DFT results

formula  space group  system  functional  remark  result
K2NaI3 (potassium sodium iodide)  Immm  (100) slab, 9.5 Å film  PBEsol+D3(BJ)  -  CBM depth below vacuum 2.22 eV
TiRhPtAu intermetallic  I-4m2  -  r2SCAN  -  lattice parameter along the a axis 3.995 Å; c 7.649 Å; D_calc 14.77 g/cc; ⟨dNN⟩ 2.765 Å; minimum interatomic distance 2.765 Å
ruthenium dioxide  C2/m  O-site F (site 1 of 3), 1 in 24  HSE06  -  D(E) averaged from about 0.4 eV below to about 0.4 eV above EF 0.236 states/eV per atom
Ir2CoZn  P4mm  -  BEEF-vdW  -  total magnetic moment per atom 0.27 Bohr magnetons per atom
Sc3RuRh2Ga3  P-62m  (10-10) surface, 6.3 Å film  BEEF-vdW  doubtful: it includes the strain energy of another functional's geometry  γ_surf 1.60 J/m²
Au8Al intermetallic  I4/mmm  -  HSE06  -  calculated bandgap 0.00 eV
HgGeSe  P21/m  (100) slab, 7.9 Å film  HSE06  -  CBM depth below vacuum 3.79 eV
GeSi2  I41/amd  (110) surface, 5.5 Å film, hydrogen-capped  r2SCAN  doubtful: the cells may differ in a second way, such as a distortion that only some of them made, so their differences needn't come from the stated change  valence band maximum below the vacuum level 5.45 eV
CdCsN3O6  R3  neutral H interstitial defect, 33-atom cell, from the pure elements  OFR2  doubtful: it includes the strain energy of another functional's geometry  E_form 0.59 eV
TiTa2WN4 (titanium tantalum tungsten nitride)  P3m1  (11-20) slab, 7.2 Å film  r2SCAN  -  ⟨dNN⟩ 2.093 Å; separation of the film's two opposite outermost atomic planes 5.728 Å; minimum interatomic distance 1.980 Å
PbCd7S8 (lead cadmium sulfide)  Amm2  -  SevenNet-l3i5 (machine-learned potential)  -  bulk modulus 48 GPa
Sc3RhCo2 intermetallic  P4/mmm  -  MACE-MPA-0 (machine-learned potential)  -  volume 15.8 Å3/atom